First-principles data

[PBEsol] monoclinic TiSn2HfS8 in C2/m, +3.6% equibiaxial strain in (001): cell volume per atom = 23.2 A^3/atom
[vdW-DF2] orthorhombic Cu3AsS3Se in Aem2 (remark: doubtful: it includes the strain energy of another functional's geometry): ΔE relative to the Cm configuration = 0.122 meV per atom
[HSE06+D3(BJ)] monoclinic C14H18Ag2Cl4P2 in C2/m: calculated direct band gap = 0.931 eV
[HISS] triclinic C14H10Cl4FeO2S7 in P-1, pressure: 4 GPa: maximum local spin moment = 4.057 μB
[GFN1-xTB (tight binding)] orthorhombic Si2C3 in Imm2: mean density of states in a window of roughly ±0.2 eV centred on E_F = 0.203 states/eV per atom
[r2SCAN] ζ-Fe2N-type CV2, pressure: 2.5 GPa: optical reflectivity at a wavelength of 589 nm = 57.41 %, refractive index at 589 nm = 3.718, extinction coefficient at 589 nm = 3.558, refractive index at 193 nm = 2.075, extinction coefficient at 193 nm = 2.768
[rMGGAC] rutile vanadium dioxide, uniaxial strain ∥ [110]: +1.5%: net magnetization = 0.33 Bohr magnetons per atom
[HSE06+D3] hexagonal Bi2Si3O9 in P6_3/m: cell volume per atom = 13.7 A^3/atom